Calculated properties

At the RPBE ΔSCF on r2SCAN+rVV10 geometries level, a Cl atom (bonded to Mo; one of 2 alike) of intact adsorbed MoOCl4 on Ir(111), with a quarter layer of O in fcc hollows (2×2) (coverage 0.98 per nm²) (remark: its lab check passed, but had no case like this; at best metastable, as a reacted form is lower) shows a core-level Cl 2p3/2 binding energy (from the Fermi level, calibrated to one measured line) of 197.44 eV.
At the r2SCAN level, an additional B atom in a-Ti$_{42}$Si$_{8}$N$_{50}$ (in one cell, at the most stable site, with nearby atoms N 1.43, N 1.46, Si 2.06, Ti 2.39, Ti 2.76 Å away) (remark: a most stable site has a host atom moved to another place, and a lower one may have been missed; a learned potential made the glass) shows a Bader charge of B of 1.09 e, a rough partial volume of B of -0.3 Å³ and a largest displacement of a host atom (one of Ti) of 2.57 Å.
At the LAK on r2SCAN geometries level, an In atom (bonded to 5 O; 3.68 Å from the defect) at an O vacancy (charge +2; the missing O was bonded to 2 Ga and 1 Zn; nearest metals Ga at 1.9 Å, Zn at 2.1 Å, Ga at 2.6 Å, Ga at 3.4 Å and Ga at 3.4 Å) in amorphous In-Ga-Zn oxide (In:Ga:Zn = 1:4:1) (remark: such values missed their lab check, which had only other elements; a learned potential made the glass; includes a lasting rearrangement of the glass) shows a quadrupole coupling C_Q of ¹¹⁵In of -73 MHz.
According to r2SCAN+rVV10 with HSE06 band edges, Ti in an interstitial position ($\mathrm{Ti_{i}}$) in ordered Ga$_{0.5}$Al$_{0.5}$Sb (P$\bar{4}$m2) (alloy with an ordered atomic arrangement) (remark: a lower state may be missing; spin-orbit coupling matters here, and is left out; less sure for a partly filled d or f shell; a charge may not be stable) has a transition level above valence band (+2/+1) of 0.18 eV and a transition level below conduction band (+2/+1) of 0.91 eV.
At the RPA@PBEsol//r2SCAN+rVV10 level, the reaction O(surface) + 2 HCl(g) → 2 Cl(surface) + H2O(g) on (1$\bar{1}$02)-oriented α-phase Al$_{2}$O$_{3}$ (initially adsorbate-free) with 2 Cl substituted per O removed, at 1.6 O removed per nm² (simulation cell with a 1.22 nm² cross-section parallel to the surface) (remark: not checked against measurements; a rebuilt layer, which a real surface needn't reach) shows a mean reaction energy (from zero up to this coverage) of -1.09 eV.
At the RPBE//rev-vdW-DF2 level, the reaction Ti(N(CH3)2)3(Cp)* → Ti(N(CH3)2)3* + (Cp)* on Si-terminated C49-TiSi2(021) (axes a < c < b) (remark: this method puts whole depositions too far uphill) shows a reaction energy (each species adsorbed separately) of 0.01 eV.
At the harmonic transition-state theory on RPBE//rev-vdW-DF2 level, dissociation of adsorbed CH$_{2}$NCH$_{2}$ into CH$_{2}$NCH* and H* on Al-terminated Ni$_{2}$Al$_{3}$(10$\bar{1}$1) shows a log10 of the forward rate constant in s⁻¹ (200 °C) of 5.3, a log10 of the forward rate constant in s⁻¹ (300 °C) of 6.7, a log10 of the forward rate constant in s⁻¹ (400 °C) of 7.6 and a log10 of the backward rate constant in s⁻¹ (300 °C, per site at unit coverages) of 6.8.
According to LAK ΔSCF on r2SCAN geometries, a Zn atom (neighbours O at 1.96, 1.97, 2.02 and 2.37 Å; H at 1.64 Å; nearest metal In at 2.97 Å; 1.64 Å from the defect) at interstitial H (charge -1; as H on metal; nearest metals Zn at 1.6 Å, In at 1.8 Å, Zn at 2.3 Å, Zn at 3.3 Å and In at 3.4 Å) in amorphous indium-zinc oxide (1:2 In:Zn) (remark: not checked against measurements; a learned potential made the glass; usually not the lowest form at this charge; without the cell's charged background, about 0.2 eV higher per unit of positive charge) has a core-level Zn 2p binding-energy shift (relative to its element's mean in the defect-free film) of -0.05 eV.
According to r2SCAN+rVV10, the restructured bare (0001) surface of β-Si$_{3}$N$_{4}$ following adsorption of 18.7 hydrogen atoms per square nanometer (simulation cell with a 1.50 nm² cross-section parallel to the surface) (remark: a rebuilt layer, which a real surface needn't reach) has a mean Bader charge before the modification (surface N bonded to 1 H of the added atoms) of -2.33 e, a mean Bader charge after the modification (surface N bonded to 1 H of the added atoms) of -2.01 e, a mean length of the intact back bonds to Si before the modification (surface N bonded to 1 H of the added atoms) of 1.726 Å and a mean length of the intact back bonds to Si after the modification (surface N bonded to 1 H of the added atoms) of 1.715 Å.
At the PBEsol on r2SCAN+rVV10 geometries level, a perovskite CaTiO$_{3}$ supercell of 8 formula units with 1 Ca replaced by La and another 1 by Li (lowest-energy configuration found, zero stress, space group Pm, pseudocubic axes with a ≤ b ≤ c) (remark: this method missed its lab check) shows an optical permittivity along a of 6.19, an optical permittivity along b of 6.17 and an optical permittivity along c of 5.94.
According to ωB97M-V on a saddle from the learned potential OrbMol-v2, the ligand redistribution Co(CH$_{2}$CHCH$_{2}$)(CO)$_{3}$(g) + Al(CH$_{3}$)$_{3}$(g) → Co(CH$_{3}$)(CO)$_{3}$(g) + Al(CH$_{2}$CHCH$_{2}$)(CH$_{3}$)$_{2}$(g) (remark: not checked against measurements; DFT didn't confirm this saddle) has a transition-state electronic energy relative to the separated reactants (singlet path, step 1 of 2) of 49.3 kJ/mol.
According to HSE06, the Cu–Mg complex ($\mathrm{Cu_{i}}$–$\mathrm{Mg_{Hf}}$) in monoclinic hafnium(IV) oxide (P2$_{1}$/c) (charge 0, spin 1/2, about C1 symmetry, nucleus: O with 1 Cu at 1.91 Å, 2 Hf at 2.07 to 2.16 Å and 1 Mg at 2.14 Å, 1.91 Å from the atom with the most spin) has a net p spin on the atom (in its PAW sphere) of 0.070 electrons.
According to r2SCAN, the Y–Y complex ($\mathrm{Y_{Zr}}$–$\mathrm{Y_{Zr}}$) in baddeleyite (zirconium(IV) oxide) (ground-state structure at each charge state q) (remark: not checked against measurements) has a relaxation volume (charge 0) of 12.2 Å³, a slope of the formation energy with tensile biaxial strain in the (001) plane (charge 0) of -257 meV/% and a slope of the formation energy with tensile strain under uniaxial stress along [100] (charge 0) of -106 meV/%.
According to r2SCAN with HSE06 band edges, Sc on the Ba site ($\mathrm{Sc_{Ba}}$) in rhombohedral barium metatitanate (R3m) (optimal growth conditions for doping, Sc at -2.98 eV and Ba at -2.32 eV on a chemical-potential scale where the pure elements are 0) (remark: not checked against measurements) has a formation energy with Fermi level at valence band top (charge +1) of -1.79 eV and a formation energy with Fermi level in mid gap of 0.19 eV.
At the BEEF-vdW on rev-vdW-DF2 geometries level, an ordered monolayer of the sulfonic acid C6H6O3S (R-SO3H → RSO3* + H*, R = phenyl, H* on a surface anion) on bare MgO(100) (3.25 molecules per nm², 2 per cell) (remark: this kind of calculation missed its lab check; such changes were mostly too negative) shows a change in work function on coating (the step in the vacuum level, with no band bending) of -0.42 eV.
At the PBEsol ΔSCF on r2SCAN+rVV10 geometries level, a C atom (in C8H21N2Sn; bonded to 3 C and Sn) of the adsorbed product of the step O-H* + Sn(tBu)(NMe2)3 → O-Sn(tBu)(NMe2)2* + HNMe2 on hydroxyl-terminated wurtzite ZnO(0001) with bridging OH at a surface density of 5.6 nm⁻² (at a coverage of 0.92/nm²) (remark: its lab check passed, but had no case like this; the slab has an unscreened polarization field; the slab's own field lowers the top's lines by roughly 0.2 eV against the substrate's; the product may have lower forms) shows a core-level C 1s binding energy (from the vacuum level of the adsorbate-free surface, calibrated to one measured line) of 288.09 eV.
According to r2SCAN on HSE06 geometries, the Ga–Al complex ($\mathrm{Ga_{Ge}}$–$\mathrm{Al_{Ge}}$) in tetragonal germanium(IV) oxide (charge -1, spin 1/2, about Cs symmetry, nucleus: Ge with 6 O at 1.86 to 1.93 Å, 3.32 Å from the atom with the most spin) (remark: the isotropic part lacks core polarization) has an isotropic ⁷³Ge hyperfine coupling a of 2.16 MHz and an axial ⁷³Ge hyperfine coupling b (A∥ = a + 2b) of -0.04 MHz.
According to harmonic transition-state theory on r2SCAN+rVV10//rev-vdW-DF2, the reaction SiH3Cl* → SiH3* + Cl* on Si-terminated tetragonal MoSi2(112) precovered with 16.9 F per nm² (1.24 nm² cell) (remark: the same calculation in rev-vdW-DF2 missed its lab check on clean surfaces' barriers; the surface itself rearranges; the layer has a lower arrangement that the search missed; may include a further rebuilding of the surface) has a log10 of the forward rate constant in s⁻¹ (200 °C) of -18.5, a log10 of the forward rate constant in s⁻¹ (300 °C) of -13.3 and a log10 of the forward rate constant in s⁻¹ (400 °C) of -9.7.
According to RPBE ΔSCF on r2SCAN+rVV10 geometries, a surface Ta atom (bonded to 3 N, and to 2 O and Cl of the adsorbate; level with the adsorbate-free surface's top heavy atom) beside reacted MoO2Cl2 (split into ClMo (on Ta), 2 × O (on Ta) and Cl (on Ta)) on bare θ-TaN(0001), ending in Ta (at a coverage of 1.12/nm²) (remark: its lab check passed, but had no case like this; the surface is metastable, as it has a lower form; its calibration, in a metal, may not carry over; other products may be lower) has a core-level Ta 4f7/2 binding energy (from the Fermi level, calibrated to one measured line) of 23.38 eV.
According to r2SCAN, the C–Bi complex ($\mathrm{C_{Ge}}$–$\mathrm{Bi_{Ge}}$) in germanium (defect charge +1, lattice constants taken from experiment) has a Bader charge of Ge (mean over 3 atoms 2.7 Å from the defect's centre) of 0.34 e, a Bader charge of Ge (mean over 3 atoms 3.4 Å from the defect's centre) of -0.02 e, a Bader charge of Ge (mean over 5 atoms 4.0 Å from the defect's centre) of -0.01 e, a Bader charge of Ge (mean over 3 atoms 4.8 Å from the defect's centre) of -0.01 e and a Bader charge of Ge (mean over 2 atoms 5.3 Å from the defect's centre) of 0.00 e.
At the HSE06 on r2SCAN geometries level, a hydroxyl's O at interstitial H (charge -1; with two electrons trapped on metals) in amorphous indium-zinc oxide (5:1 In:Zn) (remark: such values missed their lab check; a learned potential made the glass; most sites may ionize in a larger cell; some sites aren't minima in HSE06; most sites include a lasting rearrangement of the glass; most sites are probably less stable than at charge +1) shows a size of the quadrupole coupling C_Q of ¹⁷O (mean over 29 sites) of 4.94 MHz, a size of the quadrupole coupling C_Q of ¹⁷O (lowest of 29 sites) of 1.63 MHz, a size of the quadrupole coupling C_Q of ¹⁷O (highest of 29 sites) of 6.99 MHz, a scatter (1σ) of the size of the quadrupole coupling C_Q of ¹⁷O (over 29 sites) of 1.36 MHz, a size of the quadrupole coupling C_Q of ¹⁷O (mean over the 7 sites where it's bonded to 2 In and 1 Zn) of 4.32 MHz and a size of the quadrupole coupling C_Q of ¹⁷O (mean over the 12 sites where it's bonded to 3 In) of 4.91 MHz.
According to r2SCAN+rVV10//rev-vdW-DF2, RuCp adsorbed on Al/Ru-terminated RuAl(110) (remark: the same calculation in rev-vdW-DF2 missed its lab check; the slab's lower magnetic state isn't used) has a formation energy (against Ru(s), CH4(g) and H2(g)) of 5.46 eV.
According to optB86b-vdW on r2SCAN geometries, vacancy-mediated migration of Cu in ruthenium monosilicide (Pm$\bar{3}$m) (Ru-substitutional, in a pair with V_Ru, rich limits at Δμ$_{i}$ = 0 or zero vacancy formation energy, whichever is reached first, without other compounds) (remark: the same calculation in r2SCAN missed its lab check; an upper bound; diffusion in real samples may be far faster) has an activation energy of diffusion with equilibrium vacancies (Ru-rich) of 4.61 eV and an activation energy of diffusion with equilibrium vacancies (Si-rich) of 4.01 eV.
According to r2SCAN+rVV10 with PBEsol's Born charges and ε∞, a (001)-stacked superlattice of MgO and BeO, both in the sodium chloride structure (2 and 1 cation planes in turn, stress-free, space group Cm, pseudocubic axes a ≤ b, single domain at 0 K and fixed strain) (remark: not checked against measurements; the rock-salt cell is probably only metastable; functionals give different forms of the rock-salt cell; functionals disagree over twofold along one direction; functionals disagree on how polar it is; r2SCAN+rVV10 misses the rise in permittivity seen in real (Be,Mg)O films) has a lowest principal static permittivity of 7.49, a middle principal static permittivity of 7.73 and a highest principal static permittivity of 9.91.